Simulation summary

a Cd5S4Se(11-20) slab (R-3m, #166) (thickness t = 7.7 Å) was studied in r2SCAN+D4, where its surface energy equals 0.8 J/m^2.
Cl_Br (5-fold site) in Na2FeBr4 (Cmmm, #65) (Cl doping level: 25%) was studied in HSE06, where its M_tot per cell equals 4 μB and its largest local spin magnetic moment μ_spin equals 3.695 μB.
Within HSE06, TaNb3S10 (P1) (remark: doubtful: it includes the strain energy of another functional's geometry) is found to have a formation energy referenced to the C2/c phases of Ta2S5 and Nb2S5 of 0.846 meV atom⁻¹.
Ni_Au (8-fold site) in Ca2Au3Zn4Sn (C222, #21) (1 out of 9) was studied in PET-OMat-S (machine-learned potential), where its substitutional energy equals 0.6 eV.
Within HSE06, a Ti3Mo2Pt(110) slab (P4/mmm, #123) (thickness t = 4.4 Å) is found to have a density of states within about 0.2 eV of the Fermi energy of 1.050 states/eV per atom.
Cu3Au-type VIr3 was studied in HSE12s, where its density of states within about 0.4 eV of the Fermi energy equals 0.349 states/eV per atom.
Within r²SCAN, neutral H_i in Au5Al (P-62m, #189) (simulation box of 36 atoms) is found to have a density of states within about 0.4 eV of the Fermi energy of 0.285 states/eV per atom.
CrFeCo2 (C2/m, #12) was studied in GGA-PBEsol, where its density of states within about 0.4 eV of the Fermi energy equals 1.272 states/eV per atom and its formation energy referenced to the Pmma phases of CrCo and FeCo equals -47.97 meV atom⁻¹.